Simulation summary

compound, space group, case, method, result
orthorhombic K2MgO2, #71, -, PBEsol, electron effective mass m* 0.36 m₀
Ta2Nb2TiN5, C2/m, -, SevenNet-l3i5 (machine-learned potential), formation energy -1.1 eV per atom
trigonal Ga3InN6Y2, #157, -, HSE06@PBE, theoretical energy gap 2.1 eV
tetragonal LaMgO4Sc, #107, at 8 gigapascals, PBEsol, theoretical energy gap 2.6 eV